Computed values

r2SCAN+rVV10 run on TiSnPt2Se8 [C2/m], neutral Pt-on-Se antisite (site 3 of 4), 24-atom cell finished: average outward displacement of the defect's nearest neighbors = -0.126 Å, maximum displacement of a host atom from its unrelaxed position = 0.402 Å
r2SCAN run on Sn4SiGe5 [Cm], neutral Sn vacancy (site 3 of 4), 30-atom cell finished: average outward displacement of the defect's nearest neighbors = -0.442 Å, maximum displacement of a host atom from its unrelaxed position = 0.565 Å